When AlTeS (Cmcm) (at 4.5 GPa) is calculated with GGA-PBEsol (remark: without LO-TO splitting), the top zone-centre optical mode is 379 1/cm.
When Ti2ZnAl (P4/mmm) is calculated with r²SCAN, the formation energy is -0.34 eV/atom.
We ran HSE on InAlMo2O8 (P-3m1) (+0.5% biaxial strain in the (0001) plane) and found that its calculated Eg^dir is 4.125 eV.
We ran SCAN+rVV10 on LuScIn2N4 (R-3m) and found that its conduction-band effective mass is 0.20 m_0.
When hexagonal delafossite YCuO2 (-0.8% uniaxial strain along [0001]) is calculated with r²SCAN, the volume is 15.3 Å³ per atom.
We ran SCAN on Sr2Au3Ga (Pmm2) and found that its DOS within ~0.4 eV of EF is 0.496 states/eV per atom.
When BaAg2HfSe3S (P1) is calculated with GGA-PBEsol, the theoretical density is 6.308 g cm⁻³, the mean distance to the closest neighbouring atom is 2.578 Å, the cell length a is 6.418 Å, the b-axis lattice constant is 6.444 Å, the unit cell dimension c is 6.650 Å and the average nearest-neighbor distance around Se (CN = 2) is 2.546 Å.
We ran r²SCAN+SOC on CdZnGe2Bi4 (I-4) and found that its DOS within ~0.2 eV of EF is 0.131 states/eV per atom.
When TaIr2Cu (I4/mmm) (+1.6% biaxial strain in the (001) plane) is calculated with PET-MAD-S 1.6 (machine-learned potential) (remark: without LO-TO splitting), the top zone-centre optical mode is 184 1/cm.
When chalcopyrite zinc silicon nitride (at 4.5 GPa) is calculated with r²SCAN, the volume is 10.0 Å³ per atom.
When SnB2TiO6 (R-3) is calculated with r²SCAN+rVV10, the calculated Eg^dir is 2.189 eV.
When SnGeSi (C2/m) (-2.4% biaxial strain in the (100) plane) is calculated with PET-OMAD-S (machine-learned potential) (remark: without LO-TO splitting), the top zone-centre optical mode is 459 1/cm.
When MgScRhSn (F-43m) is calculated with HSE, the formation energy is -0.60 eV/atom.
We ran PET-MAD-S 1.6+D3(BJ) (machine-learned potential) on Ra3Sr3S2O4 (P-1) (remark: doubtful: the cell and its end members may not have kept one structure) and found that its RaSrS2–RaSrO2 mixing energy (R-3m endmembers as reference) is 71.83 meV atom⁻¹.
We ran PET-OMAD-S (machine-learned potential) on MgZn2Se3 (P-4m2) and found that its volume is 23.6 Å³ per atom.
We ran r²SCAN on Ba2In6BiSb (Amm2) (remark: without LO-TO splitting) and found that its top zone-centre optical mode is 147 1/cm.